Task: estimate the r2SCAN+rVV10 result for Ru2WO7 [Cmmm].
Answer: density 6.50 g/cm³, energy above competing phases 318 meV/atom, cohesive energy 5.53 eV/atom and states at Fermi level 0.29 per eV per atom

Q: What does DFT-r2SCAN give for NpBN [Cmcm]?
A: The density is 11.82 g/cm³, the energy above competing phases is -27 meV/atom, the cohesive energy is 6.35 eV/atom and the states at Fermi level is 0.20 per eV per atom.

Q: What does DFT-r2SCAN give for Cu2TiO5 [P21/m]?
A: The density is 5.14 g/cm³, the energy above competing phases is 199 meV/atom and the cohesive energy is 4.77 eV/atom.

Task: estimate the DFT-r2SCAN result for Ni2WAl [Pm-3m].
Answer: density 10.93 g/cm³, energy above competing phases 228 meV/atom, cohesive energy 5.37 eV/atom and states at Fermi level 0.97 per eV per atom

Task: estimate the DFT-r2SCAN result for ScZrN [R3m].
Answer: density 5.33 g/cm³, energy above competing phases 43 meV/atom, cohesive energy 6.25 eV/atom and states at Fermi level 0.40 per eV per atom

Task: estimate the r2SCAN+rVV10 result for SrSn2 [P6_3/mmc].
Answer: density 5.42 g/cm³, energy above competing phases 89 meV/atom, cohesive energy 3.50 eV/atom and states at Fermi level 0.26 per eV per atom

Task: estimate the r2SCAN+rVV10 result for Au4S [R-3m].
Answer: density 13.67 g/cm³, energy above competing phases 73 meV/atom and cohesive energy 3.63 eV/atom

Q: What does r2SCAN+U+rVV10 give for Bi2Co2O5 [Iba2]?
A: The density is 7.69 g/cm³ and the energy above competing phases is 35 meV/atom.